Formula	Case	Method	Remark	Magnetic moment within the NH3's atomic spheres (at 134.8 fs) [μB]
GaN(0001), with NH2 on three in four of the top Ga atoms and NH3 on the rest	recoil ejection of NH3 from the surface, kick along the outward normal to the group NH3 as a whole, which has 1 N-Ga bond to the surface and whose N lies 0.55 Å below the highest atom, 1.05 nm² cell at 0 K, one trajectory after a recoil of 2.521 eV	r2SCAN molecular dynamics	may be off, as the trajectory didn't conserve energy well	0.00